{"compound": "the transition state of the gas-phase protolysis MnCp2 + HBr → MnCpBr + CpH", "system": "sextet path", "method": "ωB97X-D3(BJ)", "r(Mn–C) for the bond being broken [Å]": 2.33, "Mayer bond index of the breaking Mn···C bond": 1.16, "r(H–Br) for the bond being broken [Å]": 1.46, "Mayer bond index of the breaking H···Br bond": 0.83, "forming Mn–Br bond length [Å]": 2.89, "Mayer bond order of the forming Mn-Br bond": 0.27}
{"compound": "gas-phase protolysis MnCp2 + HI → MnCpI + CpH", "method": "ωB97X-D3(BJ)", "remark": "a ground state's spin is unsure", "Mn–C interatomic distance for the bond that reacts in the first reactant [Å]": 2.39, "Mayer's bond order for the reacting manganese-carbon bond in the first-listed reactant": 1.41, "Hirshfeld partial charge on the Mn atom of the first reactant [e]": 0.37}